DFT results

Compound & Symmetry & System & Method & Result \\
\hline
Ni$_{8}$CuSn$_{2}$Sb & Cm & neutral antimony-on-copper antisite, 48-site supercell & DFT (PBEsol) & average DOS within approximately ±0.4 eV of the Fermi level 0.729 states/eV per atom \\
V$_{6}$WMo & Amm2 & manganese incorporated on the molybdenum sublattice, sublattice concentration 1/4 & DFT (PBEsol) & average DOS within approximately ±0.4 eV of the Fermi level 1.219 states/eV per atom \\
Ba$_{2}$CdReO$_{6}$ & Fm$\bar{3}$m & potassium incorporated on the barium sublattice, sublattice concentration 1/8 & GAM & average DOS within approximately ±0.4 eV of the Fermi level 0.413 states/eV per atom; degree of spin polarisation around E$_{F}$ 59.00 %; total spin magnetic moment of the cell 2.995 μB; max. atomic spin moment m$_{s}$ 0.562 μB \\
SrCaPd$_{2}$Ga$_{4}$Si$_{2}$ & C2 & - & DFT (PBEsol) & average DOS within approximately ±0.4 eV of the Fermi level 0.324 states/eV per atom; shear modulus (VRH average) 37.64 GPa; Young's modulus E in the Hill approximation 98.49 GPa; largest normal-mode wavenumber at the simulation cell's Brillouin-zone center 342.8 cm-1; ΔE$_{mix}$ vs. Imm2 CaPdGa$_{2}$Si and Imm2 SrPdGa$_{2}$Si 3.209 meV per atom; Poisson's ratio ν$_{H}$ in the Hill approximation 0.308 \\
TiNiSi-type LaPdSn & - & barium incorporated on the lanthanum sublattice, sublattice concentration 1/8 & HISS & average DOS within approximately ±0.4 eV of the Fermi level 0.543 states/eV per atom \\
Ti$_{4}$CuAl$_{5}$ & P3m1 & zinc incorporated on the aluminum sublattice (site 4 of 5), sublattice concentration 1/20 & DFT-LDA & average DOS within approximately ±0.4 eV of the Fermi level 0.819 states/eV per atom \\
Mo$_{8}$Ru & I4/mmm & neutral molybdenum vacancy defect (next to 8 Mo), 27-site supercell & DFT (PBEsol) & average DOS within approximately ±0.4 eV of the Fermi level 0.826 states/eV per atom \\
ZrCuAl$_{2}$ & C2/m & neutral zirconium vacancy defect (20-fold site), 36-site supercell & DFT (PBEsol) & average DOS within approximately ±0.4 eV of the Fermi level 0.373 states/eV per atom \\
Ir2RhAl3 & P4/mmm & - & OFR2 & average DOS within approximately ±0.4 eV of the Fermi level 0.299 states/eV per atom \\
BaMgGa & P4/nmm & indium incorporated on the magnesium sublattice, sublattice concentration 1/8 & HSE06 hybrid DFT & average DOS within approximately ±0.4 eV of the Fermi level 0.518 states/eV per atom \\
VCr$_{7}$Fe & Fmm2 & - & DFT (PBEsol) & average DOS within approximately ±0.4 eV of the Fermi level 1.016 states/eV per atom; degree of spin polarisation around E$_{F}$ 11.61 %; max. atomic spin moment m$_{s}$ 0.576 μB; ΔE$_{mix}$ vs. I4/mmm VCr$_{8}$ and I4/mmm VFe$_{8}$ 44.67 meV per atom \\
BaNb$_{7}$O$_{9}$ & P4/mmm & carbon incorporated on the oxygen sublattice (site 3 of 4), 11.1% C-doped & r2SCAN meta-GGA & average DOS within approximately ±0.4 eV of the Fermi level 0.289 states/eV per atom \\